polar o-ZrO2 with 3.12% of the cations replaced by Mg and 1.56% of the O sites left vacant as compensation, (111) film at 0% biaxial strain, one quasi-random Zr31MgO63 cell; r²SCAN+rVV10; ECN of Mg: 5.5; mean Mg bond length: 2.107 Å; ECN of Zr: 6.7; mean Zr bond length: 2.143 Å; ECN of O: 3.4; mean O bond length: 2.142 Å
polar o-HfO2 with 3.12% of the cations replaced by Mg and 1.56% of the O sites left vacant as compensation, clamped to the polar phase's (111) plane at +3% biaxial strain, in its own lowest orientation, one quasi-random Hf31MgO63 cell; r²SCAN+rVV10; ECN of Mg: 5.3; mean Mg bond length: 2.122 Å; ECN of Hf: 6.5; mean Hf bond length: 2.137 Å; ECN of O: 3.3; mean O bond length: 2.138 Å
magnesium-doped Hf0.5Zr0.5O2, monoclinic P21/c polymorph, 3.12% cation-site substitution, 1.56% of O sites vacant as compensation, clamped to the polar phase's (001) plane at -3% biaxial strain, in its own lowest orientation, one quasi-random Zr16Hf15MgO63 cell; r²SCAN+rVV10; ECN of Mg: 5.7; mean Mg bond length: 2.087 Å; ECN of Hf: 6.6; mean Hf bond length: 2.098 Å; ECN of Zr: 6.5; mean Zr bond length: 2.109 Å